Calculated properties

* Pt3NiGeSi3 in Pm, neutral H interstitial, 32-atom cell, from the pure elements: r²SCAN (remark: doubtful: it includes the strain energy of another functional's geometry) formation energy 1.10 eV
* TaNb3Se8 in P2/m, neutral Se vacancy (site 3 of 4), 24-atom cell, from the pure elements: SevenNet-l3i5 (machine-learned potential) formation energy 2.69 eV
* Sc3AlN4 in No. 12, neutral vacancy on the nitrogen sublattice (VN) (next to 1 Al and 5 Sc), 32-atom supercell, elemental reference states: SevenNet-l3i5 (machine-learned potential) formation energy 3.50 eV
* Na2ClBr in No. 166, neutral chlorine on the bromine site (ClBr), 28-atom supercell, elemental reference states: GGA-PBE (remark: doubtful: it includes the strain energy of another functional's geometry) formation energy -0.52 eV
* Ti3MoSi4 in No. 47, neutral vacancy on the titanium sublattice (VTi) (site 1 of 3), biaxial ε∥ = -1.5%, (010) plane in the ordered lattice's basis, cell size 32 atoms, μi at pure-element values: PET-MAD-S 1.6 (machine-learned potential) formation energy 1.54 eV
* InAl4N5 in R-3m, neutral Al vacancy (site 2 of 2), 40-atom cell, from the pure elements: r²SCAN formation energy 8.37 eV
* ThGa in No. 62, neutral nitrogen at an interstitial site (N_i), 32-site supercell, μ_Ga at the Ga-rich limit: r²SCAN+rVV10 formation energy -2.51 eV
* BaPbNb2O6 in No. 123, neutral niobium self-interstitial (Nb_i), 30-atom supercell, elemental reference states: RPBE (remark: doubtful: it includes the strain energy of another functional's geometry) formation energy 5.86 eV
* W4SSe7 in No. 156, neutral vacancy on the selenium sublattice (VSe) (site 2 of 7), 36-atom supercell, elemental reference states: PET-OMAD-S+D3(BJ) (machine-learned potential) formation energy 3.30 eV
* TaAs in No. 109, neutral tantalum on the arsenic site (TaAs), 36-site supercell, μ_As at the As-rich limit: PET-OMat-S+D3(BJ) (machine-learned potential) formation energy 5.42 eV
* ZrTi4N5 in No. 166, neutral vacancy on the zirconium sublattice (VZr), 40-atom supercell, elemental reference states: PET-OMat-S (machine-learned potential) formation energy 2.46 eV
* NbMo3Se8 in No. 25, neutral vacancy on the selenium sublattice (VSe) (site 3 of 4), 24-atom supercell, elemental reference states: r²SCAN+D3(BJ) formation energy 3.41 eV